{"compound": "V_Si near the nitrided SiO2/4H-SiC interface on the polar faces", "system": "nitrided SiO2/4H-SiC interface 1 (Si face, (0001)), 3.2 Å into the 4H-SiC", "method": "DFT-r2SCAN", "remark": "one site in one model; shallow levels aren't counted; the defect moves or rebonds away from this site; its rebonding leaves an atom further out short of a bond", "favoured charge state with the Fermi energy at the 4H-SiC VBM [e]": 2, "stable charge q for a Fermi energy at the 4H-SiC conduction-band edge [e]": -3}